First-principles data

crystal  symmetry  system  theory  remark  result
TaWS2Se2  P3m1, #156  -  r²SCAN+D3(BJ)  -  cell length a 3.312 Å; c 12.65 Å
FeCo2B4  Immm  -  DFT-HSE06  -  average DOS within approximately ±0.4 eV of the Fermi level 0.189 states/eV per atom; spin polarization near the Fermi level -11.86 %; largest single-site spin moment (m_max) 2.892 μB
K2RbAuBr2  Imm2  -  BEEF-vdW  -  mixing energy relative to Rb3AuBr2 and K3AuBr2 in the Immm structure 3.701 meV/atom
Ba2MgAg3Zn4  P-4m2, #115  neutral Ag_i, supercell size: 30 atoms  DFT-r2SCAN  -  displacement d_max of the most displaced host atom 1.094 Å
NpPd2Ge2(100) surface  I4/mmm, #139  4.1 Å thin film  DFT-r2SCAN  -  total magnetic moment per atom 0.84 Bohr magnetons per atom
chalcopyrite silver thioaluminate  -  Sc_Ag, site fraction 1/8  DFT-PBEsol  -  substitutional energy -0.16 eV
RhZn2Ga  P4/mmm  neutral Rh-on-Zn antisite, 32-atom cell, from the pure elements  DFT-r2SCAN  -  E_form -1.23 eV
CuRe2Co3Si3  Amm2, #38  -  MACE-MPA-0 (machine-learned potential)  doubtful: it relaxed to a cell whose proportions differ from the given one's by over 8%  elastic-constant Debye temperature TD 392.1 K
Ni6Zn2Ge  P-62m  (10-10) surface, 11.7 Å film  r²SCAN+rVV10  -  surface energy γ 2.24 J m⁻²
PtGeS(100) surface  Pca2_1, #29  5.9 Å thin film  N12-SX  -  E_vac − E_CBM 4.28 eV
AuAg8  -  (110)-oriented slab, parent-cubic {100} orientation, thickness of about 12 Å, with replacement of the outermost silver by cadmium  DFT-r2SCAN  -  work function φ 4.14 eV
ScCr6Ge6  P6/mmm  (10-11) surface, 7.6 Å film  DFT-r2SCAN  doubtful  computed band gap 0.00 eV
SnGeTe3  P-31m, #162  -  rVV10  -  frequency of the lowest Γ-point optical mode (negative values denote imaginary frequencies) 15.59 cm⁻¹
Mn2ZnGa(110) surface  Fm-3m, #225  8.3 Å thin film  DFT-r2SCAN  -  surface energy γ 1.27 J m⁻²
PoSbBr  P3m1, #156  Ta_Po, site fraction 1/9  DFT-PBEsol  doubtful: the moment doesn't fit the electron count, so bands are partly filled on this k-mesh  net μ_spin per cell 0.752 μB; largest single-site spin moment (m_max) 0.512 μB
TiPd2(001) surface  I4/mmm, #139  8.6 Å thin film  DFT-r2SCAN  -  nearest-neighbor distance averaged over all atoms 2.663 Å; film thickness (nucleus to nucleus) 7.050 Å; closest atom–atom distance 2.641 Å
InGa2BAs4  R3m, #160  -  DFT-PBEsol  -  elastic-constant Debye temperature TD 319.6 K
CrAuF6  R-3, #148  Cd_Cr, site fraction 1/4  DFT-r2SCAN  -  cell length a 5.064 Å; c 14.25 Å; average nearest-neighbor distance at the 6-coordinate dopant site 2.210 Å; volume change per atom 5.377 %
Hf2S3Se  Pm, #6  -  GAM  -  hole effective mass mh* harmonically averaged over directions 0.356 m_e
RbH2OF(010) surface  Pnma, #62  8.3 Å thin film  PET-OMat-S (machine-learned potential)  -  surface energy γ 0.21 J m⁻²
Y3Cu4Si2  C2/m, #12  -  PET-OMat-S (machine-learned potential)  -  compression modulus 87 GPa
ZrNb4Mn5(110) surface  P4/mmm, #123  8.6 Å thin film  DFT-PBEsol  -  work function φ 4.46 eV
BaSrCuGe  -  (11-20) film, about 9 Å thick (on the ordered crystal's own axes), with Li for the outermost Ba  DFT-PBEsol  -  average DOS within approximately ±0.2 eV of the Fermi level 0.579 states/eV per atom; spin polarization near the Fermi level 3.61 %; largest single-site spin moment (m_max) 0.011 μB
RuN2  Pnnm  (100) surface, 6.1 Å film  DFT-HSE06  doubtful: it includes the strain energy of another functional's geometry  surface energy γ 2.86 J m⁻²